Compound	Space group	System	Theory	Calculated E_gap [eV]
orthorhombic Ta2Se5	Pmmn	-1% biaxial strain in the (001) plane	HSE06+D3	1.36
argyrodite-type Li6PSe5Cl	-	-	sX-LDA	1.77
Gd2Cu2S5	P42/m	-	HSE06 hybrid DFT	0.00
RbCdInI4Br2	C2	-	DFT (PBEsol)	1.96